DFT results

RbCrS2O8 (P-3), Se substituting for S, 1 in 6 by PBEsol+DMFT → highest long-lived on-site d-electron moment in the paramagnetic (PM) phase 2.941 μ_B, maximum equal-time d-shell moment 3.073 μ_B
MgCo2Sn (P4/mmm), Ga substituting for Sn, 1 in 8 by PBEsol+DMFT → highest long-lived on-site d-electron moment in the paramagnetic (PM) phase 0.251 μ_B, maximum equal-time d-shell moment 1.352 μ_B
Rb2AgCrCl6 (Fm-3m) by PBEsol+DMFT → highest long-lived on-site d-electron moment in the paramagnetic (PM) phase 3.120 μ_B, maximum equal-time d-shell moment 3.281 μ_B
AgRhF4 (P21/c) by PBEsol+DMFT → highest long-lived on-site d-electron moment in the paramagnetic (PM) phase 0.019 μ_B, maximum equal-time d-shell moment 0.815 μ_B
Mn2Rh3Ge (Cmmm) by PBEsol+DMFT → highest long-lived on-site d-electron moment in the paramagnetic (PM) phase 3.962 μ_B, maximum equal-time d-shell moment 4.063 μ_B
HfZr3Ru4Co16 (P-43m) by PBEsol+DMFT → highest long-lived on-site d-electron moment in the paramagnetic (PM) phase 0.626 μ_B, maximum equal-time d-shell moment 1.573 μ_B, quasiparticle mass renormalization 1.819
Fe2Pt5Pd5 (C2/m), Ag substituting for Pt (next to 2 Fe, 7 Pd and 3 Pt), 1 in 15 by PBEsol+DMFT → highest long-lived on-site d-electron moment in the paramagnetic (PM) phase 2.977 μ_B, maximum equal-time d-shell moment 3.101 μ_B
MnFe2Al (I4/mmm), Sn substituting for Mn, 1 in 8 by PBEsol+DMFT → highest long-lived on-site d-electron moment in the paramagnetic (PM) phase 2.396 μ_B, maximum equal-time d-shell moment 2.839 μ_B